First-principles data

According to GGA-PBEsol, a neutral missing Sr atom in CsSrN9 [C2/c, #15] (44 atoms per supercell) has a net magnetic moment of the simulation cell (spin only) of 2 Bohr magnetons and a maximum site-projected spin moment of 0.134 Bohr magnetons.
According to GGA-PBEsol, the Pt6Ni5Zn (0 0 1) surface [Immm, #71] (5.7 Å thick film) has a surface energy of 2.5 J/m2.